InS, isolated sheet, parallel-stacked bilayer, S on top of S / PBE+D3(BJ) / calculated minimum direct band gap: 1.587 eV
In2SeS, isolated sheet / PBE+D3(BJ) / calculated minimum direct band gap: 1.855 eV
GaSe, sheet, two layers, turned 180°, Se over Se / rVV10 / calculated minimum direct band gap: 1.594 eV
GaS, isolated sheet / PBE+D3(BJ) / calculated minimum direct band gap: 2.756 eV
InAuSe2, isolated sheet / PBE+D3(BJ) (remark: doubtful: the gap is so narrow that the bands may be crossed or inverted) / calculated minimum direct band gap: 0.100 eV
PbSb2Te4, isolated sheet, parallel-stacked bilayer, Te on top of Te / HSEsol / calculated minimum direct band gap: 0.991 eV
CuI, isolated sheet, bilayer, one layer rotated by 180°, I at the hollow site / HSE03 / calculated minimum direct band gap: 2.888 eV
Bi2Te2S, sheet, two layers, parallel, Te over Te / r2SCAN+rVV10 / calculated minimum direct band gap: 1.218 eV
MoSeTe, isolated sheet, 2L, parallel, top-layer Se over bottom-layer Te / revTPSS / calculated minimum direct band gap: 0.813 eV
GeBiSbSe4, isolated sheet / hybrid DFT (HSE06) / calculated minimum direct band gap: 0.670 eV
MoTe2, isolated sheet, bilayer, 180° twist, Te on top of Mo / DFT (PBEsol) / calculated minimum direct band gap: 1.086 eV
WSSe, isolated sheet / DFT (LDA) / calculated minimum direct band gap: 1.803 eV
WTe2, isolated sheet, bilayer, 180° twist, Te on top of Te / hybrid DFT (HSE06) / calculated minimum direct band gap: 1.664 eV
LuLaGeI2, isolated sheet / PBEsol+D3(BJ) / calculated minimum direct band gap: 0.440 eV
Zn2PI, sheet, two layers, turned 180°, I over I / PBE+D3 / calculated minimum direct band gap: 0.678 eV
Bi2Se2Te, sheet, two layers, parallel, Se over Se / PBE0@PBE / calculated minimum direct band gap: 2.160 eV
GaInSSe, isolated sheet / PBEsol+D3 / calculated minimum direct band gap: 1.392 eV
BiSbSeTe2, sheet, two layers, parallel, Te over Te / hybrid DFT (HSE06) / calculated minimum direct band gap: 1.067 eV
WSe2, isolated sheet, bilayer, one layer rotated by 180°, Se at the hollow site / DFT (LDA) / calculated minimum direct band gap: 1.728 eV
BiSbSe3, isolated sheet, 2L, parallel, top-layer Se over bottom-layer Sb / hybrid DFT (HSE06) / calculated minimum direct band gap: 0.939 eV
GeSSe, sheet, two layers, turned 180°, S over Se / r2SCAN+D3(BJ) (remark: doubtful: the gap is so narrow that the bands may be crossed or inverted) / calculated minimum direct band gap: 0.748 eV
SnSSe, isolated sheet, bilayer, 180° twist, Se on top of Se / DFT (LDA) / calculated minimum direct band gap: 1.097 eV
SnS2, isolated sheet / HSEsol / calculated minimum direct band gap: 2.624 eV
GeSb2Te4, isolated sheet / hybrid DFT (HSE06) / calculated minimum direct band gap: 0.727 eV